r2SCAN predicts that rhombohedral Ga4As3Sb (R3m, no. 160) has a formation energy of -0.4 eV per atom.

SOGGA11 gives wurtzite zinc monoselenide (-3% [11-20] uniaxial strain) a hole mass (harmonic mean over directions) of 0.412 m_e, an energy relative to the unstrained cell of 5.085 meV/atom and a uniaxial stress, positive in tension of -2.034 GPa. As measured, unstrained ZnSe (zincblende, F-43m) has a hole mass of 0.6 m_e (300 K).

SevenNet-l3i5 (machine-learned potential) gives hexagonal Co2BC (P-6m2, no. 187) a shear modulus (Hill average) of 118.1 GPa, a Young's modulus (Hill average) of 325.1 GPa, an elastic constant C11 of 523.6 GPa, an elastic constant C12 of 369.8 GPa, an elastic constant C13 of 372.4 GPa and an elastic constant C33 of 701.6 GPa.

PBEsol predicts that orthorhombic ZnSiO3 (zinc metasilicate) (Cmcm, no. 63) has a refractive index at 193 nm of 2.244, an extinction coefficient at 193 nm of 0.323 and a long-wavelength refractive index (mean over directions) of 2.048. In experiments on ZnSiO3 (amorphous), the refractive index is 1.65 (at 589 nm).